## rhombohedral Cu4Ag3 [#146], Li_Cu center (site 1 of 2), 12.5% Li-doped
DFT (PBEsol) results
mean density of states in a window of roughly ±0.4 eV centred on E_F: 0.289 states/eV per atom

## ThCr2Si2-type LaCo2Si2 [I4/mmm]
rMS-RPBEl results
mean density of states in a window of roughly ±0.4 eV centred on E_F: 0.669 states/eV per atom

## monoclinic NbTiHfSi6 [#8]
r²SCAN+SOC results
mean density of states in a window of roughly ±0.4 eV centred on E_F: 0.525 states/eV per atom

## tetragonal Cu2AuMg [#123], Vac_Mg^{0} center, simulation box of 32 atoms
r²SCAN+SOC results
mean density of states in a window of roughly ±0.4 eV centred on E_F: 0.307 states/eV per atom

## tetragonal Pt2Rh [#139], Vac_Pt^{0} center, simulation box of 27 atoms
hybrid DFT (HSE06) results
mean density of states in a window of roughly ±0.4 eV centred on E_F: 1.032 states/eV per atom

## monoclinic ZrY5N6 [#12], B_N center (site 1 of 2), 1-in-18 replacement
optPBE-vdW results
mean density of states in a window of roughly ±0.4 eV centred on E_F: 0.150 states/eV per atom

## monoclinic ordered Sn1.5Si3.5C [#8]
DFT (r2SCAN) results
mean density of states in a window of roughly ±0.4 eV centred on E_F: 0.232 states/eV per atom

## SrZn3Ga2 [P6/mmm]
DFT (LDA) results
mean density of states in a window of roughly ±0.4 eV centred on E_F: 0.333 states/eV per atom